Computed values

With r²SCAN, we obtain for LaSbS [Imm2] a total magnetic moment per atom of 0.00 μB/atom.

With r²SCAN, we obtain for TcTi₂ [I4/mmm] a total magnetic moment per atom of 0.41 μB/atom.

Calculations on OsYH₆ [I-4m2] with r²SCAN (remark: the magnetic order is undecided) yield a total magnetic moment per atom of 0.12 μB/atom.

Calculations on GaCuBr₄ [P-42c] with r²SCAN yield a total magnetic moment per atom of 0.00 μB/atom.

Calculations on Sc₂O₂Se [P6₃/mmc] with r²SCAN yield a total magnetic moment per atom of 0.00 μB/atom.

With r2SCAN+rVV10, we obtain for Sn2GeSe3 [P3m1] a total magnetic moment per atom of 0.00 μB/atom.

Calculations on SnPbO₃ [R3c] with PBEsol yield a total magnetic moment per atom of 0.00 μB/atom.

Calculations on Ir₂LiO₆ [R3] with r²SCAN yield a total magnetic moment per atom of 0.00 μB/atom.